Compound & Space group & System & Functional & Remark & Result \\
\hline
ZrOS & P-4m2 & at 5 GPa & DFT (PBEsol) & doubtful & c lattice constant 7.116 Å \\
Ta2Nb2TiMoN6 & P-6 & - & SevenNet-0 (machine-learned potential) & - & atomic volume 11.5 Å3/atom \\
ScInN2 & R-3m & - & DFT (PBEsol) & - & C13 102.3 GPa; C33 358.9 GPa; C44 85.90 GPa \\
IrPdGeSi & Pm & - & revPBE & - & density of states within about 0.2 eV of the Fermi energy 0.192 states/eV per atom \\